Relaxed structures from a DFT study of these cases:
- N on O's site with added H near the interface of amorphous SiO2 on amorphous InGaZnO4 (model 2)
- N on O's site near the interface of amorphous SiO2 on amorphous InGaZnO4 (model 2)

They can include metastable forms and reference structures, such as a clean host or a free molecule. Learned potentials proposed many of the starting structures, and made any amorphous part.

A periodic cell (Ga20In20NO149Si35Zn20, charge +5), relaxed in HSE06:
245
Lattice="11 0 0 0 11 0 0 0 26.7144" pbc="T T T"
In 8.339 5.737 0.064
In 0.097 8.969 0.093
O 3.529 8.993 0.088
O 7.004 1.496 0.157
Zn 8.993 1.302 0.253
Zn 10.777 3.629 0.58
O 7.184 3.968 0.584
O 6.713 6.924 0.826
O 6.773 9.452 0.837
Zn 5.938 0.16 0.872
Ga 2.668 10.478 1.047
Zn 2.698 7.508 1.179
O 9.772 7.916 1.336
O 9.805 10.772 1.32
Zn 2.518 2.653 1.618
O 3.928 6.167 1.731
O 9.579 2.517 1.758
O 1.524 9.188 1.79
O 4.353 10.905 1.781
O 1.057 4.065 2.02
O 1.918 0.898 2.115
O 9.041 5.381 2.088
Zn 10.996 1.094 2.168
In 8.208 8.87 2.278
Zn 10.668 6.604 2.395
In 7.895 3.401 2.569
In 5.687 6.48 2.618
O 9.194 10.629 2.663
O 1.473 6.854 2.942
O 3.46 3.339 3.098
In 2.788 5.264 3.232
O 6.575 1.992 3.349
Ga 4.683 10.158 3.438
O 7.366 7.492 3.57
Ga 1.715 8.595 3.599
O 6.751 4.964 3.69
O 3.615 8.693 3.749
In 0.102 3.625 3.795
O 6.526 10.124 3.789
Ga 8.497 5.872 3.87
Zn 4.803 2.4 3.995
O 0.259 1.622 4.096
Zn 2.064 0.815 4.211
O 9.161 3.985 4.348
O 10.044 6.685 4.439
O 4.026 0.534 4.486
O 4.438 6.171 4.504
Ga 7.093 0.729 4.564
O 0.996 9.995 4.598
Zn 10.264 0.108 4.948
O 1.55 4.627 5.092
Zn 6.903 8.57 5.241
O 8.685 1.161 5.379
Ga 5.766 5.071 5.382
Ga 3.743 7.637 5.52
O 1.825 7.745 5.559
O 4.642 3.554 5.666
Ga 2.799 3.533 6.05
O 5.062 8.921 6.033
O 2.373 1.718 6.15
In 0.281 6.326 6.093
O 8.398 9.477 6.089
O 6.662 6.654 6.222
O 6.224 0.898 6.261
In 9.021 3.108 6.294
O 7.12 4.159 6.436
Ga 1.149 9.42 6.458
In 4.343 10.966 6.501
O 10.969 10.878 6.831
O 9.62 5.195 6.975
Zn 7.987 0.27 7.201
O 10.885 2.886 7.217
O 3.935 6.626 7.177
Ga 0.905 1.377 7.287
Zn 6.162 2.654 7.278
Ga 7.842 5.735 7.326
O 2.727 9.849 7.291
O 10.995 8.272 7.532
Zn 5.562 7.618 7.592
Ga 9.194 8.795 7.561
O 2.814 3.956 7.826
O 8.084 2.129 8.039
O 1.069 6.027 8.261
O 8.541 7.27 8.34
Zn 10.942 4.401 8.405
Ga 2.93 5.729 8.389
O 4.497 0.589 8.553
Zn 3.328 2.326 8.767
O 8.435 10.043 8.765
O 1.663 1.247 8.948
O 5.558 3.065 9.055
O 7.029 5.489 9.06
O 5.471 8.735 9.078
In 3.591 9.685 9.177
Ga 0.652 7.673 9.343
Ga 8.608 2.624 9.733
O 2.55 7.774 9.717
O 9.409 4.368 9.884
Ga 5.648 4.665 9.93
Ga 8.67 6.173 9.867
O 10.038 1.535 10.031
O 3.886 5.425 10.038
Zn 9.839 10.633 10.018
In 7.088 9.107 10.241
Ga 0.789 2.008 10.345
O 0.254 9.321 10.258
In 5.34 1.389 10.382
O 1.253 3.812 10.462
O 10.48 6.739 10.602
O 3.634 2.491 10.715
O 3.406 10.506 11.059
O 7.442 2.158 11.151
O 7.895 7.276 11.155
Ga 2.951 4.091 11.325
Zn 10.882 4.878 11.285
Ga 3.432 7.148 11.284
O 6.068 10.68 11.347
O 8.686 9.903 11.549
In 1.491 10.084 11.749
O 5.963 4.774 11.754
O 0.905 1.112 11.92
O 5.117 7.807 11.86
O 2.588 5.8 12.287
In 9.574 8.136 12.296
In 7.608 0.459 12.538
O 2.609 8.391 12.551
Zn 7.059 3.474 12.683
In 6.596 6.521 12.71
In 4.431 9.652 12.676
O 10.717 3.969 13.008
O 3.144 3.435 13.091
O 0.171 9.195 13.342
Zn 1.342 7.147 13.445
In 1.723 1.964 13.543
O 8.223 4.91 13.469
O 10.446 6.515 13.506
O 6.317 1.978 13.669
Si 9.807 5.031 13.765
O 7.962 7.807 13.76
O 2.146 10.844 13.877
O 5.472 10.593 14.146
O 8.646 0.527 14.236
In 3.44 5.095 14.212
O 5.269 6.226 14.424
Si 0.967 9.981 14.572
Si 5.516 1.078 14.746
O 4.073 1.655 15.181
O 2.161 6.457 15.17
O 10.971 -0.001 15.325
O 1.721 2.853 15.343
Si 8.088 7.995 15.358
Si 9.38 10.806 15.422
O 4.024 8.229 15.623
O 1.466 8.898 15.64
N 9.995 4.592 15.673
Si 5.273 7.216 15.748
O 9.015 9.255 15.66
O 10.235 3.448 15.885
O 6.586 8.113 15.922
Si 3.095 2.574 16.091
O 8.741 6.727 16.134
Si 2.526 7.781 16.079
O 6.345 1.097 16.211
O 3.889 4.057 16.191
O 8.922 0.522 16.84
O 5.087 6.241 17.015
Si 7.581 1.245 17.132
Si 9.373 5.681 17.145
O 2.877 1.971 17.531
Si 4.625 4.782 17.489
O 2.506 7.575 17.652
O 8.374 4.629 17.796
O 5.907 3.907 17.876
O 10.4 6.259 18.194
O 0.596 0.802 18.439
O 7.654 2.175 18.372
Si 7.306 3.759 18.642
O 3.619 4.82 18.709
Si 1.873 1.782 18.777
Si 2.523 7.948 19.232
O 1.3 3.203 19.276
O 9.806 9.771 19.328
O 2.943 9.474 19.5
Si 10.78 0.056 19.639
Si 10.793 6.579 19.782
O 1.06 7.552 19.764
O 2.845 1.097 19.868
O 3.572 7.047 20.035
O 7.355 4.037 20.191
Si 3.724 5.465 20.209
O 9.83 1.13 20.412
O 0.051 5.153 20.493
O 9.634 7.431 20.512
Si 2.525 10.657 20.531
Si 1.181 3.996 20.685
Si 9.244 8.994 20.684
O 0.928 10.564 20.671
O 5.175 5.265 20.808
O 7.657 9.043 21.022
O 2.567 4.747 21.057
Si 6.448 4.556 21.452
O 0.901 2.884 21.819
Si 9.329 0.587 21.866
O 9.785 9.983 21.903
O 7.714 0.521 21.97
O 3.182 10.614 21.974
O 5.926 3.28 22.275
O 7.282 5.621 22.286
O 5.602 9.859 22.327
Si 7.19 9.994 22.28
O 9.98 1.514 23.005
Si 4.388 10.646 23.018
Si 0.399 2.266 23.213
O 4.92 1.114 23.414
O 9.546 4.969 23.403
Si 8.238 5.93 23.547
O 8.909 7.417 23.467
Si 5.335 2.646 23.614
O 7.779 9.694 23.772
O 1.339 1.222 24.047
O 3.969 3.381 24.15
O 0.889 5.997 24.244
O 0.389 3.461 24.288
O 3.883 9.929 24.367
Si 10.719 4.901 24.48
Si 8.849 8.691 24.46
O 3.163 7.355 24.713
O 6.462 2.859 24.772
O 7.495 5.654 24.927
O 10.207 9.326 25.015
Si 2.029 6.372 25.32
Si 3.982 8.628 25.297
O 5.547 8.219 25.41
Si 1.22 1.263 25.665
Si 3.46 3.548 25.659
O 8.137 8.11 25.832
O 2.743 4.976 25.864
O 10.19 4.962 26.038
O 2.39 2.384 26.225
O 10.831 1.799 26.32
O 1.542 10.809 26.295
Si 6.339 2.942 26.376
Si 6.685 8.19 26.511
O 1.31 7.139 26.559
O 4.729 3.195 26.665

A periodic cell (Ga20In20NO149Si35Zn20, charge +2, net moment 1 μB), relaxed in r2SCAN:
245
Lattice="11 0 0 0 11 0 0 0 26.7144" pbc="T T T"
In 10.983 9.026 0.016
O 7 1.494 0.139
In 8.429 5.859 0.121
O 3.491 9.021 0.122
Zn 9.031 1.155 0.215
O 7.238 3.995 0.542
Zn 10.738 3.52 0.57
O 6.689 6.943 0.748
Zn 5.889 0.219 0.932
O 6.749 9.506 0.899
O 9.732 10.523 0.966
Ga 2.543 10.486 1.072
Zn 2.653 7.524 1.203
O 9.707 7.761 1.223
Zn 2.376 2.517 1.696
O 3.946 6.216 1.712
O 4.235 0.011 1.762
O 9.584 2.409 1.808
O 1.442 9.145 1.803
O 1.052 4.053 1.974
O 1.633 0.816 2.133
O 9.101 5.317 2.098
In 8.461 9.192 2.208
Zn 10.707 6.574 2.339
Zn 10.577 0.67 2.411
In 7.893 3.428 2.54
In 5.715 6.646 2.594
O 3.478 3.258 3.045
O 1.477 6.809 2.964
In 2.816 5.202 3.168
O 6.621 1.958 3.303
O 7.472 7.613 3.447
Ga 4.587 10.206 3.413
O 8.953 10.744 3.509
O 6.756 5.048 3.639
Ga 1.668 8.566 3.614
In 0.025 3.512 3.687
O 3.568 8.696 3.723
Ga 8.503 5.965 3.819
O 6.376 10.13 3.776
Zn 4.849 2.334 3.986
Zn 1.943 0.776 4.21
O 0.172 1.567 4.24
O 3.887 0.567 4.446
Ga 7.388 0.623 4.355
O 9.151 4.041 4.363
O 10.056 6.76 4.42
O 4.435 6.196 4.47
O 0.971 9.949 4.638
O 1.529 4.581 5.039
Zn 10.102 0.003 5.108
Zn 6.924 8.643 5.124
Ga 5.772 5.11 5.324
Ga 3.744 7.654 5.493
O 8.642 1.277 5.592
O 4.632 3.573 5.611
O 1.823 7.715 5.6
Ga 2.787 3.523 6.008
In 0.296 6.259 6.024
O 5.045 8.949 6.001
O 8.348 9.527 6.137
O 6.175 0.944 6.187
O 2.385 1.715 6.217
O 6.692 6.744 6.151
In 9.024 3.179 6.326
O 7.091 4.242 6.416
In 4.331 0.02 6.454
Ga 1.149 9.41 6.487
O 10.967 10.868 6.903
O 9.632 5.235 7.015
Zn 7.835 0.342 7.218
Zn 6.113 2.687 7.18
O 3.984 6.639 7.152
Ga 0.888 1.391 7.309
O 10.875 2.908 7.329
Ga 7.837 5.812 7.283
O 2.733 9.878 7.287
Zn 5.597 7.709 7.52
O 10.988 8.332 7.621
Ga 9.184 8.879 7.599
O 2.76 3.984 7.791
O 7.994 2.224 8.061
Ga 2.943 5.75 8.33
O 1.091 6.074 8.279
O 8.531 7.325 8.34
Zn 10.997 4.445 8.458
O 4.513 0.639 8.557
Zn 3.335 2.373 8.736
O 8.38 10.122 8.795
O 5.438 3.163 8.946
O 1.685 1.245 8.978
O 7.058 5.494 9.03
O 5.439 8.724 9.074
In 3.604 9.772 9.177
Ga 0.648 7.706 9.362
Ga 8.608 2.686 9.698
Ga 8.678 6.192 9.841
O 2.513 7.928 9.77
O 9.428 4.403 9.935
Ga 5.606 4.746 9.851
O 10.028 1.577 9.998
O 3.861 5.537 9.992
Zn 9.769 10.693 10.073
Ga 0.781 2.033 10.335
In 7.033 9.141 10.266
In 5.356 1.5 10.355
O 0.106 9.289 10.437
O 1.212 3.851 10.514
O 10.504 6.726 10.611
O 3.622 2.581 10.711
O 7.409 2.217 11.064
O 7.925 7.32 11.115
O 3.407 10.6 11.07
Ga 2.935 4.152 11.343
Ga 3.489 7.256 11.272
O 6.013 10.748 11.326
Zn 10.838 4.883 11.377
O 8.627 9.951 11.579
O 5.885 4.877 11.687
In 1.518 10.13 11.75
O 0.813 1.135 11.925
O 5.18 7.952 11.874
In 9.661 8.185 12.194
O 2.648 5.877 12.266
In 7.529 0.513 12.541
Zn 7.067 3.577 12.517
O 2.678 8.445 12.58
In 6.644 6.596 12.667
In 4.429 9.827 12.764
O 2.957 3.49 13.134
O 10.696 3.858 13.147
O 8.24 4.995 13.218
O 6.168 2.151 13.409
Zn 1.352 7.201 13.433
O 0.252 9.117 13.412
O 10.498 6.42 13.466
In 1.348 2.17 13.559
O 8.063 7.891 13.716
Si 9.757 4.999 13.811
O 2.241 10.866 13.803
O 8.855 0.837 13.999
In 3.474 5.157 14.181
O 5.707 10.783 14.163
O 5.34 6.235 14.394
Si 1.077 10.022 14.547
Si 5.653 1.331 14.707
O 2.217 6.562 15.15
O 0.062 0.103 15.171
O 4.168 1.694 15.232
Si 9.446 0.094 15.272
Si 8.188 8.187 15.297
O 1.651 2.744 15.442
O 8.877 9.606 15.544
O 8.779 3.427 15.561
N 9.428 4.597 15.641
O 4.136 8.284 15.581
Si 5.354 7.221 15.72
O 1.589 9.043 15.716
O 6.687 1.749 15.93
O 6.7 8.056 15.914
Si 3.098 2.56 16.073
O 9.082 7.077 16.094
Si 2.626 7.869 16.062
O 3.815 4.099 16.165
O 9.133 0.984 16.593
Si 8.088 2.176 16.582
O 5.079 6.243 16.973
Si 9.219 5.82 17.071
Si 4.54 4.814 17.478
O 2.942 2.006 17.553
O 2.645 7.626 17.636
O 7.89 5.341 17.82
O 5.754 3.902 17.984
O 8.044 2.759 18.061
O 10.379 6.056 18.14
O 0.619 0.81 18.389
Si 7.24 4.051 18.595
Si 1.881 1.806 18.748
O 3.5 4.949 18.673
O 1.279 3.224 19.232
Si 2.5 7.974 19.213
O 9.799 9.782 19.248
O 2.908 9.5 19.505
Si 10.761 0.076 19.572
O 0.993 7.556 19.596
Si 10.752 6.541 19.686
O 2.818 1.132 19.881
O 3.471 7.083 20.128
O 7.33 4.102 20.181
Si 3.668 5.494 20.209
O 9.813 1.15 20.347
O 9.585 7.425 20.386
O 0.053 5.175 20.501
Si 2.489 10.69 20.533
Si 9.204 8.997 20.592
O 0.89 10.587 20.639
Si 1.159 3.986 20.661
O 5.138 5.289 20.765
O 7.615 9.055 20.948
O 2.557 4.708 21.061
Si 6.394 4.556 21.442
Si 9.306 0.593 21.796
O 0.873 2.839 21.756
O 9.748 9.98 21.817
O 7.684 0.546 21.875
O 3.14 10.645 21.978
O 5.835 3.273 22.24
Si 7.153 10.021 22.207
O 7.202 5.579 22.349
O 5.562 9.88 22.286
O 9.965 1.493 22.956
Si 4.355 10.651 23.023
Si 0.387 2.25 23.177
O 4.907 1.11 23.436
O 9.541 5.017 23.401
O 8.789 7.448 23.375
Si 5.304 2.655 23.623
Si 8.205 5.941 23.566
O 7.768 9.758 23.692
O 1.342 1.223 24.012
O 3.939 3.377 24.176
O 0.398 3.482 24.201
O 0.899 6.003 24.255
O 3.824 9.915 24.349
Si 8.823 8.724 24.375
Si 10.721 4.905 24.479
O 6.463 2.892 24.745
O 3.182 7.34 24.772
O 10.264 9.241 24.813
O 7.538 5.708 24.986
Si 3.962 8.653 25.338
Si 2.02 6.368 25.363
O 5.548 8.332 25.426
Si 1.197 1.259 25.64
Si 3.45 3.531 25.707
O 8.125 8.257 25.791
O 2.72 4.959 25.903
O 10.212 4.919 26.04
O 10.784 1.829 26.193
O 2.38 2.351 26.238
O 1.52 10.796 26.244
Si 6.373 2.959 26.366
Si 6.694 8.277 26.532
O 1.276 7.145 26.575
O 4.755 3.199 26.665

A periodic cell (Ga20HIn20NO149Si35Zn20, charge +4), relaxed in HSE06:
246
Lattice="11 0 0 0 11 0 0 0 26.7144" pbc="T T T"
In 8.342 5.74 0.033
In 10.984 9.02 -0.002
O 6.987 1.424 0.15
O 3.524 9.038 0.084
Zn 9.035 1.135 0.2
Zn 10.765 3.515 0.518
O 7.23 3.913 0.52
O 6.656 6.865 0.717
Zn 5.87 0.111 0.886
O 6.773 9.431 0.887
O 9.745 10.521 0.964
Zn 2.698 7.559 1.135
Ga 2.555 10.472 1.078
O 9.74 7.816 1.225
Zn 2.421 2.486 1.692
O 9.611 2.423 1.823
O 3.888 6.243 1.75
O 1.5 9.082 1.803
O 4.244 10.958 1.786
O 1.07 4.029 1.946
O 9.045 5.323 2.017
O 1.657 0.79 2.147
In 8.477 9.173 2.196
Zn 10.691 6.571 2.262
Zn 10.594 0.618 2.396
In 7.887 3.421 2.523
In 5.67 6.646 2.58
O 3.511 3.267 3.025
In 2.783 5.176 3.151
O 1.361 6.745 3.182
O 6.639 1.988 3.345
O 7.375 7.638 3.394
Ga 4.567 10.201 3.458
O 8.934 10.711 3.506
In 10.967 3.385 3.553
O 6.73 5.051 3.615
Ga 1.678 8.554 3.611
Ga 8.422 6.003 3.698
O 3.554 8.685 3.781
O 6.347 10.152 3.84
Zn 4.848 2.335 4.006
O 0.152 1.502 4.225
Ga 7.405 0.62 4.33
Zn 1.929 0.739 4.253
O 9.185 4.062 4.311
O 9.889 6.899 4.29
O 3.876 0.568 4.489
O 4.403 6.178 4.495
O 0.973 9.893 4.671
O 1.52 4.501 4.982
Zn 6.921 8.65 5.137
Zn 10.081 10.963 5.117
Ga 5.773 5.118 5.317
Ga 3.725 7.624 5.536
O 8.626 1.28 5.588
O 4.639 3.586 5.64
In 0.293 6.19 5.556
O 1.795 7.668 5.715
Ga 2.793 3.523 6.018
O 5.027 8.925 6.038
O 6.681 6.745 6.134
O 2.339 1.743 6.245
O 8.355 9.535 6.181
O 6.163 0.958 6.264
In 9.017 3.186 6.268
O 7.136 4.259 6.406
Ga 1.154 9.396 6.536
In 4.359 10.99 6.473
O 9.715 5.313 6.84
O 10.968 10.881 6.9
Zn 7.841 0.362 7.221
Zn 6.133 2.715 7.198
Ga 7.895 5.851 7.206
O 3.955 6.647 7.226
Ga 0.841 1.424 7.321
O 2.737 9.907 7.31
O 10.789 2.918 7.367
Zn 5.59 7.681 7.551
Ga 9.229 8.899 7.622
O 2.717 3.997 7.8
O 0.029 8.43 7.771
O 8.016 2.245 8.11
Zn 10.967 4.579 8.258
O 8.59 7.306 8.284
Ga 2.923 5.734 8.386
O 4.462 0.671 8.582
O 1.124 6.037 8.692
Zn 3.261 2.363 8.75
O 8.415 10.129 8.838
O 1.577 1.321 9.023
O 5.473 3.189 8.975
O 6.997 5.595 8.971
O 5.45 8.785 9.067
In 3.611 9.786 9.18
Ga 0.651 7.748 9.418
Ga 8.583 2.765 9.744
Ga 5.627 4.773 9.85
Ga 8.586 6.256 9.819
O 2.488 8.044 9.887
O 9.37 4.507 9.967
O 3.885 5.552 10.051
Zn 9.768 10.777 10.093
O 9.956 1.661 10.222
In 7.022 9.249 10.239
In 5.359 1.52 10.315
Ga 0.734 2.047 10.447
O 0.053 9.353 10.548
O 3.637 2.592 10.71
O 10.414 6.881 10.674
O 1.175 3.795 10.864
O 7.856 7.429 11.069
O 3.431 10.595 11.093
O 7.366 2.268 11.152
Zn 10.885 5.097 11.252
Ga 3.472 7.212 11.282
Ga 2.946 4.116 11.417
O 6.03 10.807 11.353
O 6.033 4.879 11.688
O 8.596 10.047 11.657
In 1.572 10.052 11.745
O 5.158 7.917 11.854
O 0.902 1.041 11.967
In 9.648 8.313 12.083
O 2.709 5.828 12.337
In 7.552 0.602 12.559
In 6.613 6.627 12.614
O 2.682 8.404 12.621
Zn 6.976 3.533 12.68
In 4.452 9.739 12.69
O 3.125 3.411 13.18
O 10.811 5.622 13.274
Zn 1.377 7.057 13.456
O 0.232 8.828 13.53
In 1.714 1.898 13.589
O 10.468 3.036 13.635
O 8.27 7.525 13.647
O 6.275 2.033 13.716
O 8.294 4.598 13.662
H 9.86 2.271 13.794
Si 9.851 4.526 13.941
O 2.163 10.734 13.853
O 8.853 0.924 14.14
In 3.493 5.087 14.241
O 5.594 10.602 14.169
O 5.335 6.176 14.35
Si 1.04 9.833 14.595
Si 5.547 1.081 14.792
O 4.082 1.558 15.244
O 2.228 6.471 15.209
Si 8.247 7.981 15.194
O 8.813 9.466 15.245
O 0.014 10.915 15.217
Si 9.421 10.939 15.26
O 1.727 2.74 15.417
O 4.157 8.177 15.647
Si 5.383 7.131 15.687
O 6.745 7.955 15.753
O 1.615 8.941 15.79
N 10.01 4.542 15.91
Si 3.124 2.524 16.126
O 9.123 7 16.142
Si 2.652 7.769 16.131
O 6.427 1.152 16.229
O 3.93 4.008 16.178
O 10.298 3.486 16.378
O 9.006 0.527 16.744
Si 7.731 1.365 17.037
O 5.216 6.151 16.952
Si 9.425 5.846 17.193
Si 4.658 4.741 17.477
O 2.963 1.983 17.596
O 2.662 7.532 17.701
O 8.181 5.051 17.802
O 5.896 3.829 17.931
O 7.985 2.454 18.107
O 10.509 6.214 18.265
O 0.637 0.807 18.41
Si 7.354 3.896 18.595
O 3.615 4.878 18.656
Si 1.901 1.787 18.794
O 1.323 3.215 19.268
Si 2.621 7.937 19.274
O 9.819 9.764 19.271
O 3.032 9.469 19.511
Si 10.805 0.04 19.593
Si 10.883 6.586 19.843
O 1.143 7.564 19.783
O 2.847 1.097 19.901
O 3.639 7.031 20.112
O 7.434 3.947 20.169
Si 3.784 5.438 20.19
O 9.861 1.127 20.353
O 9.698 7.446 20.512
Si 2.544 10.641 20.53
O 0.147 5.171 20.569
Si 9.264 9.002 20.648
O 0.948 10.506 20.605
Si 1.246 3.976 20.702
O 5.267 5.184 20.672
O 2.662 4.685 21.049
O 7.672 9.052 20.957
Si 6.49 4.472 21.414
Si 9.34 0.6 21.811
O 0.958 2.832 21.79
O 9.803 10.002 21.846
O 7.721 0.533 21.873
O 3.162 10.596 21.981
O 5.902 3.238 22.248
O 7.303 5.543 22.244
Si 7.188 10.009 22.212
O 5.599 9.867 22.255
O 9.987 1.53 22.945
Si 4.39 10.622 23.002
Si 0.42 2.249 23.194
O 4.924 1.085 23.395
O 9.588 5.007 23.371
O 8.799 7.426 23.355
Si 8.24 5.91 23.508
Si 5.329 2.617 23.613
O 7.786 9.734 23.696
O 1.343 1.197 24.022
O 3.967 3.344 24.158
O 0.426 3.475 24.221
O 0.923 5.991 24.249
O 3.87 9.894 24.329
Si 8.826 8.681 24.374
Si 10.744 4.9 24.466
O 6.476 2.812 24.747
O 3.198 7.324 24.765
O 10.255 9.21 24.817
O 7.514 5.638 24.889
Si 3.99 8.633 25.311
Si 2.046 6.344 25.353
O 5.566 8.295 25.411
Si 1.202 1.238 25.645
Si 3.463 3.499 25.682
O 8.131 8.164 25.774
O 2.752 4.934 25.878
O 10.197 4.919 26.012
O 10.79 1.812 26.191
O 2.386 2.33 26.227
O 1.514 10.779 26.263
Si 6.359 2.873 26.36
Si 6.704 8.208 26.519
O 4.752 3.144 26.649
O 1.301 7.112 26.572

A periodic cell (Ga20HIn20NO149Si35Zn20, charge +4), relaxed in HSE06:
246
Lattice="11 0 0 0 11 0 0 0 26.7144" pbc="T T T"
In 0.001 8.983 0.002
O 6.987 1.439 0.146
In 8.388 5.777 0.094
O 3.494 9.019 0.078
Zn 9.037 1.112 0.201
Zn 10.739 3.492 0.579
O 7.227 3.937 0.559
O 6.67 6.885 0.728
Zn 5.868 0.128 0.876
O 6.765 9.439 0.912
O 9.75 10.481 0.95
Ga 2.549 10.463 1.07
Zn 2.696 7.519 1.184
O 9.746 7.736 1.222
Zn 2.391 2.495 1.718
O 9.581 2.367 1.819
O 3.944 6.209 1.764
O 1.487 9.1 1.81
O 4.242 10.95 1.776
O 1.038 4.012 2.012
O 1.646 0.787 2.148
O 9.067 5.287 2.08
In 8.498 9.131 2.171
Zn 10.722 6.523 2.317
Zn 10.594 0.626 2.388
In 7.902 3.399 2.542
In 5.726 6.601 2.594
O 1.466 6.763 3.038
O 3.476 3.242 3.086
In 2.818 5.177 3.192
O 6.636 1.954 3.339
O 7.448 7.591 3.43
Ga 4.575 10.187 3.44
O 8.974 10.674 3.487
Ga 1.694 8.531 3.613
In 0.015 3.427 3.694
O 6.757 5.023 3.669
Ga 8.483 5.946 3.786
O 3.575 8.673 3.78
O 6.352 10.122 3.849
Zn 4.851 2.306 4.029
Ga 7.453 0.572 4.248
Zn 1.926 0.709 4.218
O 0.155 1.498 4.263
O 9.157 3.986 4.365
O 10.021 6.741 4.376
O 3.871 0.54 4.48
O 4.428 6.155 4.513
O 0.98 9.878 4.67
O 1.513 4.514 5.084
Zn 6.909 8.607 5.131
Zn 10.087 10.947 5.132
Ga 5.773 5.08 5.35
Ga 3.743 7.599 5.533
O 8.572 1.209 5.598
O 4.626 3.554 5.66
O 1.832 7.652 5.667
In 0.293 6.206 5.896
Ga 2.788 3.469 6.048
O 5.023 8.899 6.064
O 8.344 9.476 6.144
O 6.687 6.7 6.184
O 2.363 1.673 6.279
In 8.963 3.115 6.312
O 6.078 0.949 6.369
O 7.085 4.204 6.476
Ga 1.158 9.353 6.514
In 4.293 10.973 6.48
O 10.962 10.809 6.93
O 9.645 5.229 6.951
Zn 7.753 0.286 7.205
O 3.978 6.586 7.238
Ga 0.849 1.353 7.332
Zn 6.067 2.688 7.276
Ga 7.854 5.783 7.293
O 10.774 2.828 7.36
O 2.72 9.852 7.352
Zn 5.589 7.664 7.559
O 10.986 8.268 7.625
Ga 9.194 8.828 7.584
O 2.769 3.887 7.853
O 7.962 2.184 8.146
Zn 10.925 4.444 8.353
Ga 2.94 5.644 8.363
O 1.112 5.996 8.401
O 8.532 7.288 8.359
O 4.451 0.597 8.662
Zn 3.266 2.252 8.813
O 8.387 10.081 8.781
O 1.586 1.239 9.036
O 5.35 3.136 9.09
O 7.067 5.468 9.069
O 5.465 8.69 9.131
In 3.634 9.701 9.209
Ga 0.631 7.634 9.344
Ga 8.612 2.686 9.749
O 2.488 7.928 9.85
O 9.443 4.394 9.895
Ga 5.665 4.728 9.938
Ga 8.681 6.189 9.868
Zn 9.799 10.675 9.986
O 3.861 5.436 10.084
O 9.973 1.561 10.231
In 7.086 9.149 10.248
In 5.422 1.426 10.346
O 0.072 9.234 10.372
Ga 0.737 1.991 10.456
O 10.482 6.717 10.643
O 1.322 3.75 10.652
O 3.624 2.356 11.007
O 7.399 2.258 11.17
O 7.923 7.324 11.155
O 3.427 10.51 11.152
Zn 10.899 4.871 11.288
Ga 3.42 7.184 11.307
Ga 3.023 4.158 11.369
O 6.09 10.731 11.378
In 1.496 9.971 11.646
O 8.676 9.958 11.557
O 5.978 4.865 11.765
O 5.111 7.823 11.905
O 1.03 1.015 11.97
In 9.646 8.223 12.204
O 2.57 5.832 12.325
In 7.684 0.543 12.495
O 2.625 8.377 12.625
Zn 7.034 3.558 12.709
In 6.663 6.613 12.724
In 4.45 9.645 12.754
In 2.679 1.702 12.939
O 10.572 4.093 13.017
O 3.495 3.586 13.163
O 0.275 9.305 13.364
Zn 1.305 7.201 13.497
O 8.135 5.061 13.571
O 10.409 6.653 13.566
O 6.429 2.021 13.735
Si 9.735 5.178 13.783
O 7.989 7.972 13.759
O 2.476 10.803 13.89
O 8.817 0.692 14.137
In 3.55 5.31 14.182
O 5.593 10.6 14.167
O 5.357 6.363 14.46
Si 1.157 10.089 14.524
Si 5.686 1.064 14.786
O 1.85 2.588 14.948
O 0.162 0.156 15.238
O 4.228 1.66 15.193
O 2.209 6.553 15.2
H 1.061 2.121 15.261
Si 8.151 8.175 15.346
Si 9.556 10.967 15.313
O 9.067 9.46 15.62
N 9.994 4.747 15.715
O 4.094 8.304 15.722
O 1.56 9.025 15.663
Si 5.353 7.299 15.815
Si 3.146 2.555 15.967
O 10.444 3.677 15.97
O 6.666 8.193 16
O 3.793 4.079 16.146
O 8.864 6.949 16.145
Si 2.573 7.872 16.117
O 6.491 1.05 16.251
O 9.154 0.751 16.723
O 5.104 6.232 17.006
Si 7.771 1.347 17.077
Si 9.337 5.835 17.159
O 2.645 2.006 17.342
Si 4.59 4.778 17.453
O 2.487 7.617 17.68
O 5.854 3.854 17.805
O 8.218 4.876 17.764
O 10.41 6.271 18.226
O 7.816 2.337 18.264
O 0.526 0.813 18.395
Si 7.267 3.849 18.586
Si 1.795 1.798 18.702
O 3.603 4.818 18.684
O 1.261 3.217 19.234
Si 2.52 7.956 19.269
O 9.804 9.768 19.299
O 2.956 9.473 19.538
Si 10.751 0.067 19.626
O 2.855 1.103 19.693
Si 10.789 6.584 19.819
O 1.065 7.549 19.814
O 3.578 7.032 20.03
O 7.282 4.023 20.147
Si 3.707 5.446 20.202
O 9.791 1.143 20.374
O 0.026 5.143 20.506
O 9.619 7.444 20.511
Si 2.538 10.721 20.488
O 0.941 10.634 20.634
Si 1.151 3.975 20.673
Si 9.223 9.008 20.666
O 5.142 5.226 20.817
O 2.538 4.729 21.025
O 7.635 9.075 20.974
Si 6.403 4.485 21.46
Si 9.301 0.607 21.841
O 0.898 2.826 21.765
O 7.685 0.543 21.911
O 9.783 10.01 21.853
O 3.212 10.79 21.914
Si 7.158 10.018 22.242
O 5.862 3.2 22.256
O 7.261 5.503 22.309
O 5.571 9.865 22.283
O 9.966 1.526 22.971
Si 4.369 10.646 23.015
Si 0.402 2.25 23.195
O 9.574 5.015 23.408
O 8.752 7.426 23.361
O 4.956 1.059 23.514
Si 8.218 5.904 23.552
Si 5.329 2.612 23.654
O 7.785 9.745 23.712
O 1.339 1.207 24.02
O 3.957 3.334 24.18
O 0.422 3.478 24.214
O 0.916 5.985 24.271
O 3.778 9.844 24.268
Si 8.818 8.679 24.384
Si 10.737 4.895 24.496
O 6.482 2.868 24.766
O 3.216 7.288 24.768
O 10.264 9.171 24.817
O 7.531 5.659 24.956
Si 3.965 8.627 25.303
Si 2.05 6.333 25.366
O 5.556 8.348 25.417
Si 1.198 1.242 25.648
Si 3.46 3.494 25.706
O 8.122 8.199 25.793
O 2.743 4.924 25.904
O 10.208 4.899 26.048
O 10.786 1.812 26.195
O 2.382 2.327 26.245
O 1.515 10.782 26.256
Si 6.367 2.902 26.383
Si 6.691 8.227 26.528
O 1.315 7.116 26.578
O 4.753 3.148 26.67
